Computed values

We ran ωB97M-V//r²SCAN+rVV10 on the reaction Zn(dmae)* + F* + Hdmae(g) → Zn(dmae)2* + HF(g) (dmae = 2-dimethylaminoethoxide) at a top Zn atom (originally bonded to 5 F) on (110)-oriented ZnF₂ surface (1.65 nm² cell) (remark: not checked against measurements; a state may be metastable) and found that its energy of reaction for ligand uptake is -0.67 eV.
We ran r²SCAN+rVV10//rev-vdW-DF2 on W(cyclo[CCHCHCHCHCH]) adsorbed on Si-terminated tetragonal WSi2(112) precovered with 14.5 Si per nm² (1.24 nm² cell) (remark: the same calculation in rev-vdW-DF2 missed its lab check on clean surfaces; the surface itself rearranges; the layer rearranges into a higher form than its reference, and a lower one may exist; the search may have missed a lower arrangement of the layer) and found that its ΔEf (vs. W(s), CH₄(g), H₂(g)) is 7.20 eV and its adsorption energy penalty vs. the clean surface (positive = weaker binding) is 1.15 eV.
When the band of the rock of CH3 bonded to Si (the higher in wavenumber of 2 such; 2 modes per cell) at the reacting site after the step SiMe2(NMe2)2 → SiMe2(NMe2)* + NMe2* on adsorbate-free (0001) surface of the α polymorph of Al₂O₃ (1.4 nm² cell) is calculated with DFT-PBEsol (remark: such values missed their lab check in r2SCAN+rVV10; other bonds also changed, which the equation doesn't show; the product may have lower forms), the intensity-weighted average harmonic wavenumber is 834 cm^-1.
When adsorbed CH₃C(CH₂)CH₃ on Al/Ru-terminated RuAl(110) is calculated with rev-vdW-DF2, the nearest surface Ru distance from adsorbate C is 2.19 angstrom, the nearest surface Al distance from adsorbate C is 2.42 angstrom, the C–H bond distance in the adsorbate is 1.15 angstrom and the d_max(C-C) within the adsorbate is 1.52 angstrom.
When a (354)-oriented surface of Pt (Fm-3m, #225) (unreconstructed, vicinal to (111)) is calculated with LDA on rescaled PBEsol geometries (remark: not checked against measurements), the workfunction is 5.9 eV. Experiment gives Pt (fcc, Fm-3m) a work function of 5.65 eV (polycrystal).
When the reaction Mo((CH3)3CN)2Cl2* → Mo(CH3C(CH2)(CH3)N)((CH3)3CN)Cl2* + H* on Mo(110) precovered with 14.3 Al per nm² (1.75 nm² cell) is calculated with harmonic transition-state theory on rev-vdW-DF2 (remark: this method missed its lab check on clean surfaces' barriers; may be too fast, as any rise to the separated fragments isn't counted), the common logarithm of the reaction probability per molecule striking the surface from the gas at 300 °C is 0.0.
We ran ωB97M-V//ωB97X-D3(BJ) on gaseous Ir(cyclo[C(CH2CH2)CHCHCHCH])(CO)2 and found that its 2S + 1 of the lowest-energy spin state is 2.
We ran DFT-HSE06 on a Li–Mg defect pair (Li_Al–Mg_Al) in wurtzite AlN (P6₃mc, #186) (charge -1, spin 1, about Cs symmetry, nucleus: Al with 4 N at 1.85 to 1.91 Å, 1.85 Å from the atom with the most spin, mean of 2 alike) and found that its aluminum-27 nuclear quadrupole coupling eQV_zz/h is 4.40 MHz, its quadrupolar asymmetry parameter ηQ is 0.41, its N↑ − N↓ in the atom's Voronoi cell is -0.001 electrons, its local s-channel spin population (PAW-sphere projection) is -0.003 electrons, its p-orbital spin population in the atom's PAW sphere is -0.005 electrons and its d-projected spin magnetization within the atom's PAW sphere is 0.004 electrons.
When one impact of a neutral 35 eV Ar atom on bare amorphous InGaZnO4 (incident along the normal, aimed at a point 0.1 Å from the middle of the widest gap between the top atoms, on a line that passes 1.13 Å from O 1.8 Å below the top and 1.83 Å from Zn 2.4 Å below the top, slab at 0 K) is calculated with r²SCAN molecular dynamics (remark: one trajectory, not a mean; a learned potential made the glass), the largest depth attained by Ar along the inward normal from the uppermost host atom (negative above it) is 3.82 angstrom, the r_min(projectile–Ga) over the trajectory is 2.56 angstrom, the r_min(projectile–In) over the trajectory is 1.79 angstrom, the r_min(projectile–O) over the trajectory is 1.68 angstrom, the r_min(projectile–Zn) over the trajectory is 1.70 angstrom and the maximum E_recoil over all O atoms of the slab is 7.54 eV.
When Al at the B position in cubic BP (neutral) is calculated with PBEsol (partly with r²SCAN force constants) + T-matrix (remark: not checked against measurements), the lowest resonance frequency of phonon scattering from scattering phase shifts, sharp and broad resonances alike is 5.6 THz.
When vacancy-mediated Se diffusion on the P sublattice in 3C-GaP (path: the lowest for long-range travel, charge -2) is calculated with DFT-HSE06 (remark: a rival form or path lies close; not checked against measurements), the pressure derivative of the migration barrier, dE_m/dP is -2.8 Å3, the lowest slope of migration energy vs. tensile biaxial strain in the (001) plane among hop orientations is -6 meV/%, the dE_m/dε for in-plane biaxial strain, (001) plane (ε > 0 in tension, max. over orientations) is 43 meV/%, the lower limit over orientations of the slope of hopping barrier versus tensile strain, uniaxial loading along [110] is -98 meV/% and the highest change in migration barrier per unit tensile strain over all orientations, uniaxial stress along [110] is 130 meV/%.
When the gas-phase dissociative electron attachment e⁻ + Te(NEt2)(OH) → Te(NEt2)⁻ + OH is calculated with r²SCAN-D4//ωB97X-D3(BJ) (remark: not checked against measurements), the thermochemical onset at 0 K is 1.02 eV.